At the PBEsol level, the band of the Si-O stretch of OH bonded to Hf and Si (one mode per cell) at the reacting site before the step O-HfCl3* + glycol → O-HfCl2(OCH2CH2OH)* + HCl (earlier: HfCl4 binds at O-H and loses Cl as HCl) on SiO2(101) (α-cristobalite, 4.9 single silanols/nm²) (computational cell 1.6 nm² in area) shows a bond length averaged over the stretching bonds of 1.685 Å.